First-principles data

molybdenite (molybdenum disulfide) [No. 194], H at an interstitial site, 2H polytype, at the measured lattice, charge -1, atom: Mo with 6 S at 2.36 to 2.74 Å, 4.2 Å from the defect | HSE06 ΔSCF on r2SCAN geometries (remark: such values missed their lab check, which had only other elements) | core-level Mo 3d binding-energy shift (relative to the perfect crystal) -1.25 eV